{"formula": "amorphous InGaZnO4", "case": "Zn atom (bonded to 4 O; 3.92 Å from the defect) at an O vacancy holding one H (charge +1; as H on metal; the missing O was bonded to 1 In, 1 Ga and 2 Zn; nearest metals Ga at 2.0 Å, Zn at 2.2 Å, Zn at 2.4 Å, In at 3.0 Å and Ga at 3.1 Å)", "xc": "DFT-r2SCAN", "remark": "such values missed their lab check; a learned potential made the glass", "zinc-67 quadrupolar coupling C_Q [MHz]": 27.8, "EFG tensor asymmetry": 0.20}
{"formula": "Co(CO)3(NO)* on Co(0001)", "xc": "r2SCAN+rVV10//rev-vdW-DF2", "remark": "the same calculation in rev-vdW-DF2 missed its lab check; a ligand is bound by another atom than usual; some starts fell apart, so it may be short-lived", "adsorbate binding energy (negative = attractive) [eV]": -2.85, "formation energy referenced to solid Co and gas-phase CH4, H2O, NH3 and H2 [eV]": 7.21}
{"formula": "bare Si(100), with buckled dimers (p(2×2))", "case": "surface Si atom (bonded to 3 Si, and to Ti of the adsorbate; 0.1 Å below the adsorbate-free surface's top heavy atom; one of 2 alike) beside intact adsorbed Ti(OMe)4, coverage 0.85 per nm²", "xc": "r2SCAN ΔSCF on r2SCAN+rVV10 geometries", "remark": "its lab check passed, but had no case like this", "binding energy E_b of the silicon 2p3/2 level with respect to the vacuum level of the surface without adsorbates (calibrated to one measured line) [eV]": 103.62, "ΔE_B(Si 2p3/2) relative to the substrate line [eV]": -0.62, "Si 2p3/2 CLS in the initial-state approximation, relative to the substrate peak [eV]": -0.56, "final-state term of ΔE_B(Si 2p3/2) relative to the substrate peak [eV]": -0.06}
{"formula": "substitutional hydrogen on an oxygen site, H_O, in amorphous indium gallium zinc oxide (In:Ga:Zn = 1:1:4)", "xc": "HSE06 (relaxed in HSE06)", "remark": "a learned potential made the glass; not checked against measurements; in r2SCAN it would probably ionise first at some sites", "standard deviation over sites of the lowest single-hop barrier, charge +1, from H on metal to a hydroxyl [eV]": 0.19, "σ(E_a,min) over sites for a single metal-to-metal H hop, q = +1 [eV]": 0.65}